Formula & Symmetry & Theory & Result \\
\hline
Ta2Nb2CrN5 & P-6m2, #187 & GGA-PBEsol & calculated band gap 0.00 eV \\
Fr3Cs2AgSbP & R3m, #160 & HSE & calculated lowest direct bandgap 1.551 eV \\